Fe2CoPd (P4/mmm) | DFT-PBEsol | net magnetic moment: 1.89 μB/atom